Formula; Space group; Case; Method; Remark; Result; lab value
chalcopyrite CuBSe2; -; -; SCAN; -; hole effective mass m_h* harmonically averaged over directions 0.411 m_e; -
rhombohedral ordered Cs1.5K1.5As; R-3m, no. 166; -; r²SCAN; -; E_form -0.27 eV per atom; -
Fe5Hg; Cmmm; -; MACE-MPA-0 (machine-learned potential); -; bulk elastic modulus 161 GPa; -
tetragonal Ti2TaIr; P4_2/mmc, no. 131; -; SCAN; doubtful: it includes the strain energy of another functional's geometry; ΔE (vs. Ama2 phase) 2.52 meV per atom; -
InHgGaF6; P312; -; r²SCAN; -; "hole effective mass m_h* harmonically averaged over directions 1.299 m_e; median of the optical transition energies 5.690 eV"; -
tetragonal ordered PbSe0.5S0.5; P4/mmm, no. 123; -; AM05; -; E_form -0.50 eV per atom; -
alpha-N; Pa-3, no. 205; -; r2SCAN+D3(BJ); doubtful; "a-axis lattice constant 5.558 Å; calculated density 1.083 g/cc; avg. NN distance r_NN 1.093 Å"; a = 5.659 Å (α-N, stable below 20 K), density 1.026 g/cm³ (solid, solid, low temperature)
trigonal GaAl4BSb6; P3m1, no. 156; -; r²SCAN; -; cell volume per atom 27.6 Å³ per atom; -
tetragonal ZrSiS4; I4_1/a, no. 88; -; PBEsol; -; hole effective mass m_h* harmonically averaged over directions 0.491 m_e; -
monoclinic Ni4CuAgIn6; P2/m, no. 10; +2.4% uniaxial deformation along [100]; PBEsol; -; cell volume per atom 18.0 Å³ per atom; -
A15 V3Sn; -; -; WC; -; calculated band gap E_g 0.00 eV; band gap 0 eV (A15, a metal, no gap)
tetragonal Pt2Cu3; I4/mmm, no. 139; -; PBEsol; without LO-TO splitting; top zone-centre optical mode 248 1/cm; -
tetragonal ordered Al0.5Ga0.5Te; P4/nmm, no. 129; ε_biax = -0.5% in the (001) plane; r²SCAN; doubtful: the k-mesh, or the interpolation on it, may be too coarse; density of states N(E) averaged over approximately E_F ± 0.2 eV 0.410 states/eV per atom; -
triclinic C3H7NO2; P-1, no. 2; under 1 GPa; HSE06+D3; -; calculated band gap E_g 7.61 eV; -
monoclinic NbWGe2Si2; C2/m, no. 12; -; revTPSS; -; density of states N(E) averaged over approximately E_F ± 0.2 eV 0.260 states/eV per atom; -
NbCuNi; Pma2; -; HSE06; -; calculated band gap E_g 0.00 eV; -